{"compound": "monoclinic C₇H₈S", "space_group": "P2₁", "method": "r2SCAN+D3(BJ)", "volume per atom [Å^3/atom]": 10.2}